Simulation summary

crystal, space group, functional, real part ε_1 of the complex permittivity for 633 nm light, absorptive part ε_2 of the complex permittivity for 633 nm light
Ti2Pt2Ag, P4/mbm, r2SCAN, 1.8, 22
Ba2IrPtAl4, Amm2, r2SCAN, -2.6, 8.6
Nd2Ni2Al, Immm, r2SCAN, -2.3, 23
Cu2AsO4, I41/amd, r2SCAN+U, 4.1, 0.15